First-principles data

W2MoN3 [P-6m2], (11-20) surface, 5.7 Å film; DFT-r2SCAN; work function: 4.51 eV
ordered AlP₀.₂₅As₀.₅Sb₀.₂₅(112̄0) [P3m1, No. 156], 4.1 Å film; DFT-r2SCAN; average nearest-neighbor distance ⟨dNN⟩: 2.384 Å; geometric slab thickness excluding atomic radii: 3.005 Å; shortest interatomic distance: 2.288 Å
InCu₃O₂ [R3̄m, No. 166], point defect Zn(In), 1 in 4; PW91; DOS within ~0.4 eV of EF: 0.152 states/eV per atom
HfTiO4 [I41/a]; PET-MAD-S 1.6 (machine-learned potential) (remark: doubtful: the cell and its end members may not have kept one structure); energy relative to the composition-weighted average of HfO₂ and TiO₂ in their P42/nmc forms: -72.44 meV per atom